Q: What does ωB97X-D3(BJ) give for gaseous BaI2⁺ (doublet, rearranged, cation of: barium diiodide)?
A: The harmonic vibrational frequency of mode 1 of 3 (ascending order) is 115 cm⁻¹, the harmonic vibrational frequency of mode 2 of 3 (ascending order) is 129 cm⁻¹ and the harmonic vibrational frequency of mode 3 of 3 (ascending order) is 185 cm⁻¹.

Q: What does r2SCAN give for the P(Si)–P(C) pair in 4H-silicon carbide (4H polytype, charge 0, on the C site with 4 Si at 1.88 to 1.90 Å and the Si site with 4 C at 1.88 to 1.89 Å)?
A: The average net Bader charge of 3 carbon atoms at a distance of 4.1 Å from the defect centre is -2.75 e and the average net Bader charge of 3 carbon atoms at a distance of 5.1 Å from the defect centre is -2.73 e.

Task: estimate the scalar-relativistic LDA result for an isolated Kr⁰–Rb⁰ atom pair (lowest electronic state found, head-on collision, by centre-of-mass energy) (remark: not checked against measurements).
Answer: classical turning point at 1000 eV 0.626 Å and classical turning point at 3000 eV 0.4421 Å

Q: What does rev-vdW-DF2//r²SCAN+rVV10 give for the reaction ZrBr* + F* + SiBr4(g) → ZrBr2* + SiFBr3(g) at a top Zr atom (originally bonded to 6 F) on β-ZrF4(-111) surface (1.80 nm² cell) (remark: not checked against measurements; a state may be metastable)?
A: The reaction energy of ligand uptake is 0.13 eV.

Q: What does rev-vdW-DF2 give for the step in which adsorbed Si2H6 and adsorbed Cl react to give adsorbed SiH3SiH2 and adsorbed HCl on Cu(111) (remark: this method missed its lab check; an adsorbate has partly split)?
A: The energy barrier measured from the isolated adsorbed reactants is 1.08 eV.

Task: estimate the rev-vdW-DF2 result for CH2C(N)NH* on Ni/Si-terminated NiSi(111).
Answer: net Bader charge of the adsorbate -2.02 e, change in work function due to adsorption of one adsorbate per 1.16 nm² -0.44 eV and highest harmonic vibrational frequency of the adsorbate 3401 cm⁻¹

Task: estimate the HSE06-D3(BJ)//r²SCAN+rVV10 result for the ligand transfer F* + SiCl2(CH3)2 → Cl* + SiFCl(CH3)2, which hands Cl to a top Y atom (originally bonded to 8 F) on YF3 (010) surface (1.66 nm² cell) (remark: r2SCAN+rVV10 missed its lab check on barriers; a higher saddle may lie on the way; the saddle covers only a later part of the step; the saddle covers only part of the step).
Answer: reverse activation energy from the adsorbed products 0.99 eV

Task: estimate the ωB97M-V/SMD//B3LYP-D4 result for Si–N bond cleavage by aqueous OH⁻ in the silicon nitride cluster model Si(NHSiH3)F2-NHSiH3 (3 further explicit waters, etchant at 1 mol/L, associative path) (remark: this method missed its lab check; in ωB97M-V/SMD it lies below a neighboring minimum, so is no barrier from that side).
Answer: Gibbs energy of the third activated complex (breaking of the Si-N bond and transfer of H) minus that of the separated reactants at 25 °C -0.9 kJ mol⁻¹

Q: What does harmonic transition-state theory on rev-vdW-DF2 give for the elementary step Si2H6* + Cl* → SiH3SiH2* + HCl* on TiSi(210) with Si termination (b < c < a setting) (remark: this method missed its lab check on barriers; an adsorbate has partly split; the barrier may be too low, as DFT didn't follow the whole path; the barrier may be far too high, as the path may not begin at the reactant's lowest pose)?
A: The log₁₀(k1/s⁻¹), forward step, per site with θ = 1 for each adsorbed reactant, T = 200 °C is -8.4, the log₁₀(k1/s⁻¹), forward step, per site with θ = 1 for each adsorbed reactant, T = 300 °C is -4.5 and the log₁₀(k1/s⁻¹), forward step, per site with θ = 1 for each adsorbed reactant, T = 400 °C is -1.8.

Task: estimate the r²SCAN with HSE06 band edges + a polaron self-interaction correction result for Sn on Nb's site in B-Nb2O5 (C2/c) (in the growth that favours it most, with chemical potentials relative to the elements of -3.41 eV for Sn and -7.36 eV for Nb) (remark: not checked against measurements).
Answer: E_f(q = 0, EF = E_VBM) 2.15 eV

Task: estimate the PBE0-D3(BJ)//ωB97X-D3(BJ) result for gaseous Co(CO)3 (name: tricarbonylcobalt) (remark: not checked against measurements; the double hybrid and the other functionals disagree).
Answer: VEA 1.13 eV, EA (adiabatic) 1.53 eV and first VDE of the corresponding monoanion 1.95 eV

Q: What does a collision-limit estimate on ωB97M(2)//PBE0-D3(BJ) give for the gas-phase reaction CrO2Cl2 → CrO2Cl + Cl (remark: not checked against measurements)?
A: The log₁₀ of the upper-bound high-pressure-limit rate coefficient in s⁻¹ at 200 °C is -20.8, the log₁₀ of the upper-bound high-pressure-limit rate coefficient in s⁻¹ at 300 °C is -14.2 and the log₁₀ of the upper-bound high-pressure-limit rate coefficient in s⁻¹ at 400 °C is -9.5.

Q: What does rev-vdW-DF2 give for the reaction Si3H8* + Br* → SiH3SiH2SiH2* + HBr* on Si-terminated C54-TiSi2(111) (remark: not checked against measurements)?
A: The reaction energy at infinite separation of the adsorbed species is 0.77 eV.

Task: estimate the HSE06 result for an O(i) center in monoclinic arsenic triselenide (P2_1/c, No. 14) (remark: a further charge may be stable; a lower state may be missing; this method missed its lab check).
Answer: most positive stable charge 0.00 e and minimum stable charge q_min -2 e

Q: What does HSE06 on r²SCAN geometries give for an O atom (bonded to 4 Zn; 3.19 Å from the defect) at an O vacancy holding two H (charge +2; as one H on metal and a hydroxyl; the missing O was bonded to 1 Ga and 3 Zn; nearest metals Ga at 1.9 Å, Zn at 1.9 Å, Zn at 2.1 Å, Zn at 2.8 Å and Zn at 3.3 Å) in amorphous gallium-zinc oxide (1:2 Ga:Zn) (remark: such values missed their lab check; a learned potential made the glass)?
A: The ¹⁷O quadrupolar coupling constant C_Q is 2.20 MHz.

Task: estimate the r2SCAN result for an O atom (bonded to 1 In, 1 Ga and 2 Zn at 1.83 to 2.17 Å) in amorphous In-Ga-Zn oxide (In:Ga:Zn = 4:1:1) (defect-free, quenched sample 2) (remark: such values missed their lab check; a learned potential made the glass).
Answer: ¹⁷O quadrupolar coupling constant C_Q -2.48 MHz and quadrupolar asymmetry 0.22

Q: What does ωB97M-V/SMD//B3LYP-D4 give for the aqueous reaction of HF2⁻ with [In(OH)3-OSi(OH)3]⁻ (a cluster representing a silicate of In) that breaks the In–O bond (3 further explicit waters, etchant at 1 mol/L, a path on which the metal first binds the new group) (remark: this method missed its lab check; continuum solvation is poor at so high a charge; the metal has fewer neighbors than in many solids, so may react far more easily than its film; the metal may hold too few waters; ωB97M-V's barriers on metals are below measured ones; forms with a further bridge, which can be much lower, were left out)?
A: The gas-phase ΔEel part of the activation Gibbs energy at 25 °C is 1.5 kJ mol⁻¹, the contribution of implicit solvation to the free energy of activation at 25 °C is 27.2 kJ mol⁻¹, the ZPE contribution to ΔG‡ at 25 °C is -4.0 kJ mol⁻¹, the thermal contribution to the activation enthalpy (excluding zero-point energy) at 25 °C is -2.7 kJ mol⁻¹ and the entropic barrier −TΔS‡ at 25 °C is 4.6 kJ mol⁻¹.

Q: What does r²SCAN+rVV10//rev-vdW-DF2 give for the decomposition of surface-bound MoO2Cl2 to surface-bound MoOCl2 and oxygen adatom on Mo(111) (remark: the same calculation in rev-vdW-DF2 missed its lab check; it probably has a faster way to split)?
A: The barrier height from the adsorbed reactant to the transition state is 0.64 eV and the TS energy vs. gas-phase reactant is -6.19 eV.

Task: estimate the r2SCAN result for the O(i)–Zn(Si) pair in diamond cubic silicon (in its lowest form at each charge) (remark: the pair may not be bound).
Answer: trap level Et − Ev (−/2−) 0.73 eV, pressure coefficient of the (-1/-2) transition level relative to the valence band maximum -3 meV/GPa and linear pressure coefficient of E_CBM − ε(-1/-2) -15 meV/GPa

Q: What does r2SCAN give for a C(In) center in zincblende indium arsenide (F-43m, No. 216) (charge +1) (remark: the host's gap nearly or wholly closes in this functional)?
A: The force constant k of the C–As stretch (4 nearest As atoms) is 3.4 eV/Å².

Q: What does r²SCAN ΔSCF give for an In atom (with a share of the trapped electrons; neighbours O at 2.01, 2.10 and 2.22 Å; nearest metal Ga at 2.49 Å; 2.19 Å from the defect) at an O vacancy (charge 0; the missing O was bonded to 1 In and 2 Ga; nearest metals Ga at 1.6 Å, Ga at 1.8 Å, In at 2.2 Å, Ga at 3.2 Å and Ga at 3.5 Å) in amorphous In-Ga oxide (In:Ga = 1:2) (remark: not checked against measurements; a learned potential made the glass)?
A: The In 3d BE shift vs. mean In BE of the defect-free film is -0.25 eV.

Q: What does r²SCAN+rVV10 give for a single Cu adatom on bare wurtzite ZnO(10-10)?
A: The shortest distance to an O atom at the transition state of the lowest-barrier hop is 2.17 Å, the height above the topmost atom of the clean surface at the saddle point of the lowest-barrier hop is 1.09 Å, the Bader charge at the saddle point of the lowest-barrier hop is 0.32 e and the magnitude of the Hirshfeld atomic spin population N↑ − N↓ of the adatom at the easiest hop's saddle point is 0.35 μ_B.

Task: estimate the r2SCAN result for an O atom (bonded to 3 Ga; 3.41 Å from the defect) at interstitial H (charge -1; as a hydroxyl; nearest metals Ga at 2.4 Å, Ga at 2.5 Å, Ga at 2.5 Å, Ga at 2.6 Å and Ga at 2.9 Å) in amorphous Ga2O3 (remark: not checked against measurements; a learned potential made the glass; metals trap two of the electrons, and in HSE06 such forms are almost never as stable as charge +1; without the cell's charged background, about 0.2 eV higher per unit of positive charge; with the core hole its sign may differ).
Answer: initial-state chemical shift of the O 1s binding energy from its mean in the defect-free film -0.40 eV and O 1s binding energy shift without final-state effects, relative to the same atom in the absence of the defect -0.28 eV

Q: What does rev-vdW-DF2 give for Cl loss from SiCl3OC(CH3)(CHC(CH3)(O))* to form SiCl2OC(CH3)(CHC(CH3)(O))* + Cl* on IrSi(011) (Si-terminated, axis convention b < a < c)?
A: The r(Si···Cl) of the scissile bond in the transition structure is 2.33 Å, the ν_imag of the transition state (magnitude, slab frozen) is 123 cm⁻¹, the q_Bader(ads) at the TS is -1.65 e and the zero-point energy correction to the forward activation energy is -0.02 eV.

Q: What does r2SCAN give for an In atom (bonded to 6 O; 2.24 Å from the defect) at an O vacancy (charge +2; the missing O was bonded to 3 In and 1 Zn; nearest metals Zn at 2.1 Å, In at 2.2 Å, In at 2.3 Å, In at 2.3 Å and Ga at 3.4 Å) in amorphous oxide with a metal composition of In:Ga:Zn = 10:1:1 (remark: such values missed their lab check, which had only other elements; a learned potential made the glass)?
A: The C_Q (e²qQ/h) of ¹¹⁵In is 226 MHz and the quadrupolar asymmetry is 0.42.

Q: What does DD-PBE0 on HSE06 geometries give for the N(O)–N(O) pair in m-hafnium oxide (charge +3, spin 1/2, on the O site with 3 Hf at a mean 2.08 Å and the O site with 3 Hf at a mean 2.08 Å, about C1 symmetry, nucleus: Hf with 6 O at 2.03 to 2.23 Å and 1 N at 2.46 Å, 2.46 Å from the atom with the most spin) (remark: the isotropic part lacks core polarization)?
A: The ¹⁷⁷Hf Fermi contact hyperfine interaction is 20.6 MHz and the dipolar ¹⁷⁷Hf hyperfine coupling constant T (A∥ = a_iso + 2T) is 3.10 MHz.

Q: What does r²SCAN-D4//ωB97X-D3(BJ) give for the gas-phase dissociative ionization e⁻ + CuMe2 → CuMe + CH3⁺ + 2 e⁻ (remark: not checked against measurements; the double hybrid and the other functionals disagree)?
A: The thermochemical threshold at 0 K is 11.56 eV.

Q: What does harmonic transition-state theory on rev-vdW-DF2 give for the reaction RhCl2* + H* → RhCl* + HCl* on Rh(111) (remark: this method missed its lab check on barriers; only an estimate, as no saddle converged)?
A: The log₁₀(k1/s⁻¹), forward step, per site with θ = 1 for each adsorbed reactant, T = 200 °C is -4.5, the log₁₀(k1/s⁻¹), forward step, per site with θ = 1 for each adsorbed reactant, T = 300 °C is -1.1, the log₁₀(k1/s⁻¹), forward step, per site with θ = 1 for each adsorbed reactant, T = 400 °C is 1.2 and the log10 of the reverse rate coefficient in s⁻¹ per surface site at 300 °C, for unit coverages of the reacting species is 12.0.

Q: What does HSE06 give for V_O + N near the interface of a-HfO2 on a-In3GaZn2O8 (0.5 Å into the amorphous In3GaZn2O8 from interface 2) (remark: one site in one model; this method missed its lab check)?
A: The isotropic 14N hyperfine parameter at the most spin-polarized atom in charge state 0 is 28.4 MHz.

Task: estimate the PBEsol on HSE06+D3(BJ) geometries result for interstitial H (charge +1; 3.7 Å into the amorphous HfO2 from the interface; nearest its centre are H at 0.0 Å, O at 1.0 Å and O at 1.4 Å) in a stack of amorphous HfO2 on monolayer MoS2 (remark: atoms' shifts narrowly missed their lab check; one small model of the interface).
Answer: defect-induced chemical shift of the oxygen 1s binding energy (initial state, one atom, lower-valued of 2 environments at 3.3 Å from the defect centre) 0.25 eV, initial-state O 1s core-electron binding energy shift (ΔCEBE) induced by the defect on one atom lying 3.3 Å from its centre, the higher in value of 2 classes at that radius 0.34 eV and mean initial-state O 1s core-level shift (CLS) in binding energy due to the defect for 2 atoms at 3.4 Å from its centre 0.15 eV

Q: What does LAK on r²SCAN geometries give for an O atom (bonded to 2 In and 2 Zn; 3.50 Å from the defect) at an O vacancy (charge 0; the missing O was bonded to 2 In, 1 Ga and 1 Zn; nearest metals Ga at 1.7 Å, Zn at 1.7 Å, In at 2.5 Å, In at 3.0 Å and Ga at 3.5 Å) in amorphous oxide with a metal composition of In:Ga:Zn = 5:1:3 (remark: such values missed their lab check; a learned potential made the glass)?
A: The ¹⁷O quadrupolar coupling constant C_Q is -0.89 MHz.

Q: What does ωB97M(2) with measured sublimation enthalpies and rev-vdW-DF2's formation energy of the solid give for the reaction Ni(CH2CHCH2)2(g) + AlI3(g) → NiAl(s) + 3 C2H2(g) + 1/2 H2(g) + 3 HI(g) (remark: the same calculation in ωB97M-V missed its lab check)?
A: The ΔH_rxn(298 K) is 8.01 eV.